First-principles data

Compound  Symmetry  Case  Theory  Calculated band gap [eV]
Ag2In2STe3  C2  at 6 GPa  HSE06  1.45